Simulation summary

## AlGaO₆Sc₂ (R3)
PW91 results
hole mass (harmonic mean over directions): 1.610 m_e

## Co₂F₁₀MgZn (C2)
PBEsol results
net moment: 0.6 μB per atom

## MoS₂Se₂W (P-6m2)
PBE+D3(BJ) results
hole mass (harmonic mean over directions): 0.756 m_e
shear modulus (Hill average): 45.16 GPa
Young's modulus (Hill average): 108.3 GPa
elastic constant C11: 218.2 GPa
elastic constant C12: 46.21 GPa

## YGe2TaO6 (Fm-3m)
PBE results
computed smallest direct gap: 1.285 eV

## LiNbO3-type LiO₃Ta, -2.4% isotropic strain within the (11-20) plane
LDA results
energy relative to the unstrained cell: 12.19 meV/atom
mean in-plane stress, positive in tension: -8.160 GPa

## GeIn₂O₇Si (Cm)
mBJ results
computed smallest direct gap: 4.746 eV

## fcc Ag, [110] axis strained by +3%, remaining dimensions unchanged
SCC-DFTB (tight binding) results
density of states within about 0.2 eV of the Fermi level: 0.346 states/eV per atom
mean Fermi velocity: 11.53 10⁵ m/s
energy relative to the unstrained cell: 5.342 meV/atom
uniaxial stress, positive in tension: 3.220 GPa

## SeTeTi (P-3m1), +2% isotropic strain within the (0001) plane
LDA results
computed band gap: 0.0 eV

## AlB₃N₄ (Imm2), at a pressure of 4 GPa
PBE+D4 results
volume: 9 Å³ per atom

## Ag₃Cu₂NiSn₂ (Amm2), -2.25% isotropic strain within the (010) plane
PBEsol results
lattice constant a: 4.347 Å
lattice constant b: 5.845 Å
lattice constant c: 9.874 Å
density: 9.885 g/cm³
mean distance to the nearest neighbour: 2.681 Å
shortest distance from Cu to its first shell of neighbours: 2.628 Å

## O₆SnSr₂Ti (I4/m), under uniaxial strain of -0.8% in the [001] direction
CHGNet 0.3.0+D3(BJ) (machine-learned potential) results
energy relative to the unstrained cell: 0.511 meV/atom
uniaxial stress, positive in tension: -1.571 GPa

## monoclinic CoGe, sheared by +3% between the [010] and [100] axes
vdW-DF-cx results
density of states within about 0.2 eV of the Fermi level: 0.587 states/eV per atom

## CGe₆Si₅ (P3m1)
PBEsol results
density of states within about 0.4 eV of the Fermi level: 0.105 states/eV per atom

## ScVPt2 (Amm2)
PBEsol results
volume: 16 Å³ per atom

## ZnSe2O5 (Pbcn)
HSE06 results
computed smallest direct gap: 4.295 eV

## LiGd4CuO7 (C2/m)
PBE+U results
largest spin moment on one atom: 6.840 μB